[rev-vdW-DF2] atomic H adlayer on the stepped Ru(10-15) surface, 9.9 H atoms per nm² (remark: this method missed its lab check on pure metals): ΔE_ads per H atom referenced to ½ H₂(g), exothermic negative = -0.59 eV
[HSE06] rutile GeO₂, substitutional tungsten impurity at the germanium site, charge +1, spin 1/2, about D2h symmetry, nucleus: W with 6 O at 1.92 to 1.94 Å, part of the defect and with the most spin (remark: transition-metal guests' couplings missed their lab check; the orbital term is left out, and may be large; the isotropic part lacks core polarization; in a test radical the isotropic part was over 25% off the all-electron value): b(¹⁸³W) (hyperfine tensor with A∥ = a + 2b) = -33.7 MHz